Calculated properties

monoclinic ZrO2 (P21/c), H on O's site, threefold O site, charge -1 by DFT-HSE06 -> d(H–Zr) to the closest Zr atom 2.05 Å, radial force constant of the shortest H–Zr pair 2.4 eV/Å², H–Zr distance to the 2nd nearest Zr atom 2.13 Å, H–Zr stretching force constant for the 2nd nearest Zr atom 1.5 eV/Å², interatomic distance r(H–Zr) to the 3rd closest Zr atom 2.16 Å, k_stretch(H–Zr) for the 3rd nearest Zr 0.8 eV/Å²